DFT results

the titanium dibromide(01-12) surface (P-3m1, No. 164) (outermost layer Br, subsurface Ti, from the bulk band edges) was studied in r2SCAN+U+rVV10, where its valence band maximum below the vacuum level equals 4.98 eV.
The As_S defect in Al₄(P₂S₆)₃ (C2, No. 5) (Wyckoff 4c, x = 0.08, y = 0.18, z = 0.23, in the chemical potential limit that most favors the defect) was studied in r2SCAN+rVV10 with HSE06 band edges, where its defect formation energy of the +1 charge state for E_F at the valence band edge equals 0.53 eV, its defect formation energy of the 0 charge state for E_F at the valence band edge equals 1.64 eV and its defect formation energy of the -1 charge state for E_F at the valence band edge equals 2.92 eV.
The V_As defect in ordered GaAs₀.₂₅P₀.₇₅ (P-43m, No. 215) (in the growth environment that most promotes this defect) was studied in r2SCAN with HSE06 band edges (remark: further charges may be stable), where its defect formation energy at mid-gap equals 2.88 eV.
the ZnIn₂SnP₄(110) surface (I-42m, No. 121) (outermost layer P, subsurface 2 In, from the bulk band edges) was studied in r2SCAN, where its valence band maximum below the vacuum level equals 5.27 eV.
Cu and O on each other's sites in Cu4O3 (I41/amd) (charge: 0) was studied in r2SCAN (remark: ends as another defect, in which an exchanged atom lies far from the site that it was given), where its defect formation energy E_form of a closely spaced antisite pair equals 4.81 eV.
The V_P⁰ defect in ordered In₀.₈₇₅Ga₀.₁₂₅P (F-43m, No. 216) (lattice site 16e, (x, y, z) = (0.88, 0.88, 0.88), at the P-rich chemical potential) was studied in r2SCAN+rVV10, where its formation energy before geometry optimization equals 3.23 eV and its Δμ_tot equals 1 μB.
Within HSE06, the Li_Zn defect in chalcopyrite-type zinc tin antimonide is found to have a charge-state transition level (0/−) referenced to the VBM of 0.02 eV and a charge-state transition level (0/−) under the CBM of 0.56 eV.
The (01-12) surface of Sr3Nb2O8 (R-3m) (ending in O over SrO, from the bulk band edges) was studied in r2SCAN, where its E_vac − E_CBM equals 1.21 eV.
Interstitial Li in alpha-V2O5 (Pmmn) (in the growth that favours it most) was studied in r2SCAN+rVV10 with HSE06 band edges (remark: further charges may be stable), where its defect formation energy at mid-gap equals -0.58 eV.
The (010) surface of In2V2O7 (Cm) (ending in In over 2 O) was studied in r2SCAN+U, where its atom-projected moment m of the V atoms closest to the surface equals 0.01 μB.
Within r2SCAN+U, the SrMnF₆(10-10) surface (R-3m, No. 166) (outermost layer F, subsurface 2 F and SrMn) is found to have a change in distance of the outermost F atoms from the slab midplane on relaxation of -0.04 angstrom.
The Al_Zn defect in Cu₂ZnGeSe₂S₂ (Pmn2₁, No. 31) (in the growth environment that most promotes this defect) was studied in r2SCAN with HSE06 band edges (remark: further charges may be stable), where its defect formation energy at mid-gap equals 0.75 eV.
Interstitial H in Ba3SnP3 (P21/c) (in the growth that favours it most) was studied in r2SCAN+rVV10 with HSE06 band edges, where its defect formation energy of the +1 charge state for E_F at the valence band edge equals 0.44 eV, its defect formation energy of the 0 charge state for E_F at the valence band edge equals 1.58 eV and its defect formation energy of the -1 charge state for E_F at the valence band edge equals 1.65 eV.
The Ce_Zn defect in ordered ZnSe₀.₅S₀.₅ (R3m, No. 160) (Wyckoff 3a (0, 0, 0.49), at the chemical potential limit that most favors the defect) was studied in r2SCAN with HSE06 band edges (remark: further charges may be stable), where its defect formation energy at mid-gap equals 1.52 eV.
DyCuAs₂ (P4/nmm, No. 129) was studied in r2SCAN, where its ΔE_f equals -0.95 eV per atom.
Within HSE06, the Cd₂GeSiP₄(001) surface (I-4, No. 82) (outermost layer a half-occupied layer of CdGe, subsurface 2 P, from the bulk band edges) is found to have an E_vac − E_CBM of 2.86 eV.
Rh on W's site in 2H-WSe2 (P63/mmc) was studied in r2SCAN+rVV10 with HSE06 band edges, where its number of unpaired spins in charge state +1 equals 0.00, its number of unpaired spins in charge state -1 equals 0.00 and its number of unpaired spins in charge state -2 equals 1.
Within r2SCAN with HSE06 band edges, the Hᵢ defect in ordered In₀.₅Al₀.₅N (Pmc2₁, No. 26) is found to have a charge-state transition level (+/0) referenced to the VBM of 2.48 eV and a charge-state transition level (+/0) under the CBM of 0.03 eV.
Within r2SCAN+U+rVV10, Pb2MnI6 (P-31m) is found to have a closest atomic contact between neighboring layers of 4.17 angstrom.
the Mg₂CoCr₃S₈(01-12) surface (R-3m, No. 166) (outermost layer a half-occupied layer of Cr, subsurface 2 S) was studied in r2SCAN, where its E − E_VBM of occupied surface states equals 0.62 eV and its directionally averaged tensile surface stress equals 1.4 N/m.
Within r2SCAN with HSE06 band edges, the Cuᵢ defect in gallium fluoride (R-3c, No. 167) (remark: further charges may be stable) is found to have a charge-state transition level (2+/+) referenced to the VBM of 3.73 eV and a charge-state transition level (2+/+) under the CBM of 4.02 eV.
Within r2SCAN, the CsCl-type HoHg(111) surface (outermost layer a half-occupied layer of Hg, subsurface Ho) is found to have a change in distance of the outermost Hg atoms from the slab midplane on relaxation of -0.25 angstrom.
Within r2SCAN, a random alloy of La1.75Gd0.25O3 (P-3m1) is found to have a ΔE_f of -3.68 eV per atom.
The (001) surface of Ba4ZrN4 (P-1) (ending in Ba over BaN2) was studied in r2SCAN (remark: The ionisation energy lies outside the usual range, so it may be wrong), where its change in distance of the outermost Ba atoms from the slab midplane on relaxation equals 0.00 angstrom.